First-principles data

RbSbTe2 [R3m] by HSE06 hybrid DFT → theoretical smallest valence-to-conduction band gap at the same k-point 1.663 eV
ScInN2 [R-3m], at 9 GPa by revTPSS → theoretical smallest valence-to-conduction band gap at the same k-point 2.707 eV
Ta2WO8 [Cm] by HISS → theoretical smallest valence-to-conduction band gap at the same k-point 4.337 eV
RbInMo2O8 [P-3m1] by DD-RSH-CAM → theoretical smallest valence-to-conduction band gap at the same k-point 8.307 eV
KBaOH [P4/nmm] by HSE06 hybrid DFT → theoretical smallest valence-to-conduction band gap at the same k-point 2.123 eV
InAl2P2Sb [Cm], [100] axis strained uniaxially by +1.2% by DFT (PBEsol) → theoretical smallest valence-to-conduction band gap at the same k-point 0.973 eV
LaPbSbO6 [P312], under 20 GPa pressure by PBEsol+D3(BJ) → theoretical smallest valence-to-conduction band gap at the same k-point 2.712 eV
Ge4SSeTe2 [R3m] by r²SCAN+rVV10+SOC → theoretical smallest valence-to-conduction band gap at the same k-point 0.487 eV